Simulation summary

[r2SCAN] Re4Os2BeB2 [Pbcn]: heat of formation = -0.16 eV atom⁻¹
[r2SCAN] K3Ca(PO4)2 [C2/m]: heat of formation = -2.55 eV atom⁻¹
[HSE06] TlTaO4 [I4_1/a]: heat of formation = -1.88 eV atom⁻¹
[PBE] HgGeB2O6 [I212121]: heat of formation = -1.69 eV atom⁻¹
[PBE] NdFe2SiC [Cmcm]: heat of formation = -0.42 eV atom⁻¹
[r2SCAN] SrPt3Al2 [P6/mmm]: heat of formation = -1.11 eV atom⁻¹
[r²SCAN+rVV10] FeAsTe [P21/c]: heat of formation = -0.04 eV atom⁻¹
[r²SCAN+rVV10] Ta3SI7 [P6_3mc]: heat of formation = -0.66 eV atom⁻¹
[r²SCAN+rVV10] Th4Si3Cl2 [P-3m1]: heat of formation = -1.22 eV atom⁻¹
[r2SCAN] lithium metaphosphate [I-42d]: heat of formation = -2.42 eV atom⁻¹ [measured: LiPO3 (monoclinic, P2/c): formation enthalpy = -1254.8 kJ/mol (298 K)]
[r²SCAN+rVV10] TlNbF6 [R-3]: heat of formation = -3.12 eV atom⁻¹
[r²SCAN+rVV10] CsNb4Br11 [Pmma]: heat of formation = -1.23 eV atom⁻¹
[r2SCAN] LaTiTaO6 [Cc]: heat of formation = -3.45 eV atom⁻¹
[r2SCAN] YbGa2 [Imma]: heat of formation = -0.64 eV atom⁻¹
[r2SCAN] ZnNi(CN)2 [P3m1]: heat of formation = 0.30 eV atom⁻¹
[r2SCAN] Th3Mn2Fe5Co2 [C2/m]: heat of formation = 0.00 eV atom⁻¹
[vdW-DF3-opt2] indium monoselenide [C2/m]: heat of formation = -0.44 eV atom⁻¹ [measured: InSe (rhombohedral, R3m): formation enthalpy = -118 kJ/mol, or -0.6115 eV/atom (298 K)]
[r2SCAN] Li2HfV2O5 [C2/m]: heat of formation = -2.69 eV atom⁻¹
[r²SCAN+U+rVV10] RbTiCl3 [C2/m]: heat of formation = -2.06 eV atom⁻¹ [measured: RbTiCl3 (phase not stated): formation enthalpy = -246.6 kcal/mol]
[r2SCAN] Li3Mg3Cu2 [I-4m2]: heat of formation = -0.01 eV atom⁻¹
[r2SCAN] RbCuUS3 [Cmcm]: heat of formation = -1.51 eV atom⁻¹
[HSE06] LiYTe2 [R-3m]: heat of formation = -1.52 eV atom⁻¹
[r2SCAN] D022 niobium trialuminide [I4/mmm]: heat of formation = -0.48 eV atom⁻¹
[PBE] BaNdCr2O6 [P4/mmm]: heat of formation = -2.52 eV atom⁻¹